compound & system & method & remark & lower limit of log10 of the uptake rate on H-terminated Si over that on Si3N4 (250 °C) & lower limit of log10 of the uptake rate on H-terminated Si over that on Si3N4 (400 °C) & lower limit of log10 of the uptake rate on H-terminated Si over that on Si3N4 (550 °C) & upper limit of log10 of the uptake rate on H-terminated Si over that on Si3N4 (250 °C) & upper limit of log10 of the uptake rate on H-terminated Si over that on Si3N4 (400 °C) & upper limit of log10 of the uptake rate on H-terminated Si over that on Si3N4 (550 °C) \\
\hline
Si(100)-(2×1), with one H on each dimer atom versus amorphous Si3N4 with 4.3 NH2 and 4.3 NH per nm² & initial uptake of SiH2I2 with no inhibitor, precursor at 10 Pa & transition-state theory on rev-vdW-DF2//r2SCAN+rVV10 (no better than guessing on published processes) & this method missed its lab check on sticking probabilities; first steps on ideal surfaces, not a film's selectivity; one patch of a glass that a learned potential made; the limits are for a further step that takes 1 s or no time; the slab has a lower form; this approach missed its lab check on selectivity; uptake on H-terminated Si is rough & -13.1 & -9.7 & -7.6 & -11.4 & -8.3 & -6.4 \\